At the DSH level, CsRbK<sub>2</sub>Br<sub>4</sub> (#10) shows a theoretical band gap of 7.61 eV.
Measurements on unstrained Cu2ZnSiS4 (orthorhombic, wurtzite-derived, Pmn21) find a band gap of 3.25 eV. At the DD-RSH-CAM level, wurtz-kesterite Cu<sub>2</sub>ZnSiS<sub>4</sub> (+2% [100] uniaxial strain) shows a theoretical band gap of 3.59 eV.
According to HSE06, Zr3SnO8 (I-42m) has a theoretical band gap of 5.52 eV.
At the PBEsol+SOC level, Zr2ReRh (P4/mmm) shows a theoretical band gap of 0.00 eV.
At the LDA level, Hf2S (P63/mmc) shows a theoretical band gap of 0.00 eV.
At the PBEsol level, Cd5S2Se2Te (Imm2) shows a theoretical band gap of 0.42 eV.
According to LDA (VWN), TaRh<sub>2</sub>Zn (#123) has a theoretical band gap of 0.00 eV.
At the r2SCAN level, Ti<sub>3</sub>MoRu<sub>4</sub> (#123) shows a theoretical band gap of 0.00 eV.
Measurements on unstrained Cu2CdSiS4 (wurtz-stannite, Pmn21) find a band gap of 2.45 eV (300 K, indirect). According to HSE06, wurtzite-stannite Cu<sub>2</sub>CdSiS<sub>4</sub> (+0.75% [010] uniaxial strain) has a theoretical band gap of 2.35 eV.
According to HSE06, TiRuWN<sub>3</sub> (#174) has a theoretical band gap of 0.00 eV.
At the HSE12 level, Sr<sub>2</sub>Zn<sub>4</sub>AlInSi<sub>2</sub> (#5) shows a theoretical band gap of 0.00 eV.
According to HSE06, SnSi<sub>7</sub> (#115) (under biaxial strain of -1% in the (001) plane) has a theoretical band gap of 0.82 eV.
At the HSE06+D3 level, Ti<sub>3</sub>SeO<sub>5</sub> (#157) shows a theoretical band gap of 3.04 eV.
According to LDA, BSe (R-3m) (at 1 GPa) has a theoretical band gap of 1.49 eV.
According to HSE06, xenotime-type GdAsO<sub>4</sub> has a theoretical band gap of 6.07 eV.
According to revPBE0, Al4Se3S3 (Cm) (+0.5% uniaxial strain along [001]) has a theoretical band gap of 3.10 eV.